Simulation summary

With vdW-DF2, we obtain for hexafluoroacetylacetone (enol) adsorbed on bare RuO2(110) (coverage 0.85 × 10¹⁴ cm⁻², molecular state) (remark: the same calculation in r2SCAN+rVV10 missed its lab check; at best metastable, as a reacted form is lower in r2SCAN+rVV10) an adsorption energy, defined as E(adsorbate/surface) − E(surface) − E(free adsorbate) of -1.50 eV.
With r²SCAN+rVV10, we obtain for the removal of one surface atom as Ge(g) on bare Si0.5Ge0.5(100), with buckled dimers (p(2×2)) (1.23 nm² slab cell) (remark: not checked against measurements; an upper bound; one random arrangement of the alloy) a ΔE_rem (minimum over sites found, any ligands supplied by the surface) of 5.24 eV.